Nb2MoAl in P4/mmm by RPA@r²SCAN → energy relative to the Fm-3m order -69.03 meV/atom
Nb$_{3}$VO$_{8}$ in Pmmm, -0.8% uniaxial strain along [100] by r2SCAN → volume 11.5 Å³/atom
C$_{14}$H$_{24}$Si$_{2}$ in C2/m, at 2 GPa by r²SCAN+D3(BJ) → theoretical smallest direct gap 4.752 eV
Bi$_{2}$OS$_{2}$ in P4/nmm, at 4 GPa by HSE06+D3 → change in volume -5.274 %
Ta$_{3}$NbO$_{10}$ in Cm by evGW@r²SCAN → theoretical band gap 3.82 eV
Ti$_{10}$B$_{5}$CSi$_{4}$ in Pm by r2SCAN → volume 13.3 Å³/atom
Cu$_{4}$PbGeS$_{4}$Se$_{2}$ in Cm by r2SCAN → volume 20.7 Å³/atom
PbGa2Se2Te2 in Cccm by PBEsol (remark: doubtful) → transverse speed of sound in a polycrystal 1.433 km/s, elastic Debye temperature 156.6 K